Simulation summary

Within r2SCAN+U, TlMnCr2O8 in C2/m is found to have a magnetic moment of 0.00 μ_B/atom.

UNi4Al in F-43m was studied in DFT (r2SCAN), where its magnetic moment equals 0.09 μ_B/atom.